{"compound": "ordered SrCaCdAsSb0.5P0.5", "space_group": "Cm, #8", "method": "HSE06", "mean distance from Sb to its 8 nearest neighbours [Å]": 3.154, "mean distance from P to its 8 nearest neighbours [Å]": 3.037}